Calculated properties

LaTiAs2 (Cmcm) by r2SCAN+rVV10 => energy of formation -1.13 eV/atom
Y2NiSnSe6 (P21/c) by r2SCAN+rVV10 => energy of formation -1.25 eV/atom
Cr2TiN2 (C2/m, monoclinic), without spin polarization by r2SCAN => energy of formation -0.82 eV/atom
Hf2GeO2 (P-1, triclinic) by r2SCAN => energy of formation -2.48 eV/atom